According to mBEEF, rhombohedral ZnSc2O in R3m, rhombohedral has a density of states within about 0.2 eV of the Fermi energy of 0.738 states/eV per atom and a Fermi velocity averaged over the Fermi surface of 2.546 10⁵ m/s.
According to r2SCAN, orthorhombic Ag4Cd2InGa in Cmmm, orthorhombic has a lowest zone-centre optic mode frequency (negative when imaginary) of 20.90 cm⁻¹.